r2SCAN gives YAl3N4 (Pm-3m) (on the lattice of ScAl3N4) a mean distance to the nearest neighbour of 2.094 Å and a mean distance from the Y site to its 6 nearest neighbours of 2.094 Å.
PBEsol gives Hf2Ta3Nb2C7 (I4mm) (+2% biaxial strain in the (001) plane, other dimensions held) a mean distance to the nearest neighbour of 2.224 Å, a shortest distance from Hf to its first shell of neighbours of 2.262 Å and a longest distance from Hf to its first shell of neighbours of 2.288 Å.
PBEsol predicts that Al$_2$Cu (I4/mmm) (+2% [100] uniaxial strain, lateral dimensions fixed) has a mean distance to the nearest neighbour of 2.617 Å, a shortest distance from Al to its first shell of neighbours of 2.617 Å and a longest distance from Al to its first shell of neighbours of 2.936 Å.
PBE gives cubic perovskite O$_3$SrZr (remark: doubtful) a mean distance to the nearest neighbour of 2.260 Å and a mean distance from the Zr site to its 6 nearest neighbours of 2.087 Å.
PBE predicts that Ca$_2$O$_6$SnTi (P4/mmm) (in the Sr$_2$TiSnO$_6$ lattice) has a mean distance to the nearest neighbour of 2.136 Å and a mean distance from the Ca site to its 12 nearest neighbours of 2.848 Å.
PBE+D3(BJ) predicts that ZrReS4 (P-6m2) (+1% biaxial strain in the (0001) plane, other dimensions held) has a mean distance to the nearest neighbour of 2.484 Å, a shortest distance from Zr to its first shell of neighbours of 2.544 Å and a longest distance from Zr to its first shell of neighbours of 2.544 Å.
PBEsol predicts that GeMoSi$_3$Zr (Amm2) (in the WMoGeSi$_3$ lattice) has a mean distance to the nearest neighbour of 2.608 Å and a mean distance from the Zr site to its 10 nearest neighbours of 2.641 Å.
PBE gives AlAs$_2$Ga (P$\bar{4}$m2) (in the AlGaP$_2$ lattice) a mean distance to the nearest neighbour of 2.382 Å and a mean distance from the As site to its 4 nearest neighbours of 2.384 Å.
PBEsol predicts that Cl$_2$CsI (R$\bar{3}$m) ([0001]–[1$\bar{1}$00] shear strain: +4.5%) has a mean distance to the nearest neighbour of 2.805 Å, a shortest distance from Cl to its first shell of neighbours of 2.540 Å and a longest distance from Cl to its first shell of neighbours of 2.540 Å.
r2SCAN gives As$_3$In$_4$P (R3m) (+2.4% [11$\bar{2}$0] uniaxial strain, lateral dimensions fixed) a mean distance to the nearest neighbour of 2.623 Å, a shortest distance from P to its first shell of neighbours of 2.574 Å and a longest distance from P to its first shell of neighbours of 2.632 Å.
PBE+D3(BJ) predicts that BrZr (R$\bar{3}$m) (in the ZrCl lattice) has a mean distance to the nearest neighbour of 2.718 Å and a mean distance from the Br site to its 3 nearest neighbours of 2.718 Å.
r2SCAN predicts that O$_5$TiW (Pm) (ε$_{biax}$ = +2% in the (001) plane, all other strains zero) has a mean distance to the nearest neighbour of 1.874 Å, a shortest distance from Ti to its first shell of neighbours of 1.896 Å and a longest distance from Ti to its first shell of neighbours of 2.194 Å.